Computed values

r2SCAN on HSE06 geometries predicts that Ir on Si's site in diamond cubic Si (Fd-3m) (charge 0, spin 1/2, about C3v symmetry, nucleus: Si with 4 Si at 2.35 to 2.36 Å, 6.01 Å from the atom with the most spin, mean of 3 alike) (remark: the isotropic part lacks core polarization) has an isotropic hyperfine constant a(²⁹Si) of -19.1 MHz and a ²⁹Si anisotropic hyperfine parameter b (with A∥ = a + 2b) of -2.17 MHz.